DFT results

| Formula | Symmetry | Case | Functional | Remark | Formation energy per atom [eV atom⁻¹] | measured |
|---|---|---|---|---|---|---|
| Ba₂ZnHg₃Al₂Ge₂ | C2 | - | PET-OMat-S (machine-learned potential) | - | -0.33 | - |
| CaAu₄Cd₂ | I4/mmm | - | DFT-r2SCAN | - | -0.49 | - |
| V₂Sn₃Te₁₀ | C2/m | - | DFT-r2SCAN | doubtful | -0.24 | - |
| LiMgSc₈Ag₂Zn₄ | P2/m | - | WC | doubtful: it includes the strain energy of another functional's geometry | -0.24 | - |
| Ti₂TaMo₆ | C2/m | - | rMS-RPBEl | doubtful: it includes the strain energy of another functional's geometry | -0.07 | - |
| Mn₂HfZr₂S₈ | C2/m | - | DFT-HSE06 | - | -1.52 | - |
| powellite (CaMoO₄) | - | - | DFT-PBEsol | - | -2.63 | formation enthalpy -2.6705 eV/atom (tetragonal, 298 K) |
| Ni₂AlP | P2₁/c | - | rev-vdW-DF2 | doubtful: it includes the strain energy of another functional's geometry | -0.57 | - |
| BaCuSF | P4/nmm | - | MS0 | doubtful: it includes the strain energy of another functional's geometry | -2.12 | - |
| Ta₂V₄FeIr | Pm | - | DFT-HSE06 | - | -0.16 | - |
| Sn4Te3S | Cmc21 | - | rev-vdW-DF2 | - | -0.34 | - |
| SrNiGe₂ | Cmmm | - | DFT-HSE06 | doubtful: it includes the strain energy of another functional's geometry | -0.49 | - |
| Zr₆C₅O | C2/m | - | DFT-PBEsol | - | -1.30 | - |
| ZnIn₂GeN₄ | I4̄2m | - | DFT-PBEsol | - | -0.11 | - |
| MgAl2HfO6 | R3 | - | DFT-HSE06 | - | -3.23 | - |
| La₂YIn₃Se₆ | C2/m | - | SOGGA | doubtful: it includes the strain energy of another functional's geometry | -1.23 | - |
| Zr₄Ni₈AlGaSb₂ | C2/m | - | DFT-HSE06 | - | -0.66 | - |
| NbO₂ | Pnma | - | DFT-PBEsol | - | -2.48 | NbO2 (I): formation enthalpy -794.96 kJ/mol (single crystal, 298.15 K, oxygen bomb calorimetry) |
| HfRe₂S₃Se₂Te | Cm | - | DFT (LDA) | doubtful: it includes the strain energy of another functional's geometry | -0.74 | - |
| Rb6Tl3AsP2 | C2 | - | PBEsol+D3 | doubtful: it includes the strain energy of another functional's geometry | -0.25 | - |
| Ba₃In₂Ge₂ | Immm | - | BEEF-vdW | doubtful: it includes the strain energy of another functional's geometry | -0.51 | - |
| Cd₂Hg₃S₂Te₃ | R3m | - | SevenNet-0 (machine-learned potential) | - | -0.31 | - |
| Li₂H₆PtO₆ | P3̄ | - | DFT-r2SCAN | doubtful: it includes the strain energy of another functional's geometry | -1.26 | - |
| Cs₂TeCl₄Br₂ | I4/mmm | - | DFT-PBEsol | - | -1.35 | - |
| TeAsCl | P3m1 | isolated sheet, 1-layer slab | r²SCAN+D3(BJ) | - | -0.29 | - |
| Sr₂Ag | Pnma | - | DFT-HSE06 | doubtful: it includes the strain energy of another functional's geometry | -0.17 | - |
| BaAg₂Bi₂ | P2₁/m | - | DFT-PBEsol | - | -0.43 | - |
| FeCoPt | Imm2 | - | DFT-PBEsol | - | -0.07 | - |
| Ag2GeSiTe4 | Fmm2 | - | PET-MAD-S 1.6 (machine-learned potential) | - | -0.05 | - |
| CsRbIn₂O₂ | Cm | - | DFT (LDA) | - | -1.37 | - |
| Zr₅Ti₃Se₈ | Cm | - | DFT-PBEsol | - | -1.30 | - |
| Co₂Ge₃ | C2/c | - | r²SCAN+rVV10 | - | -0.02 | - |